Calculated properties

## wurtzite Al0.67Sc0.33N with La on 16.7% of the cation sites, (0001) film at -2% biaxial strain, one quasi-random Al24Sc16La8N48 cell, lowest unconstrained path found for polarization reversal in 48 formula units
r²SCAN+rVV10 results
volume per cation site (at the transition state): 26.05 Å³
c/a ratio (at the transition state): 1.603
computed band gap (at the transition state): 2.60 eV

## Ir self-adatom on fcc Ir(111), surface reconstruction not considered
r²SCAN results
remark: this method missed its lab check; uses lower magnetic states in which it wasn't relaxed
migration barrier: 0.36 eV
activation energy of diffusion, formation plus migration: 2.20 eV

## gaseous Zr(NH2), name: amidozirconium
ωB97X-D3(BJ) results
remark: a ground state's spin is unsure
harmonic wavenumber (mode 1 of 6 in ascending order): 383 cm-1
harmonic wavenumber (mode 2 of 6 in ascending order): 449 cm-1
harmonic wavenumber (mode 3 of 6 in ascending order): 665 cm-1
harmonic wavenumber (mode 4 of 6 in ascending order): 1514 cm-1
harmonic wavenumber (mode 5 of 6 in ascending order): 3542 cm-1
harmonic wavenumber (mode 6 of 6 in ascending order): 3641 cm-1

## a-HfO2 with an areal fluorine density of 6.7×10¹⁴ cm⁻², ligand transfer F* + AlH(CH3)2 → H* + AlF(CH3)2, which hands H to a top Hf atom (originally bonded to 5 F and 1 O), 1.19 nm² surface cell
HSE06-D3(BJ)//r²SCAN+rVV10 results
remark: r2SCAN+rVV10 missed its lab check on barriers; a higher saddle may lie on the way; a lower path may exist; one patch of a glass that a learned potential made; the barrier may be largely the molecule's release from another site; the surface is metastable, as it has a lower form
activation barrier (from the adsorbed state): 1.41 eV
transition-state energy (relative to the separated reactants): -0.71 eV
reverse barrier (from the adsorbed products): 0.76 eV
overall barrier (largest rise from any state to a later one, desorption included): 2.34 eV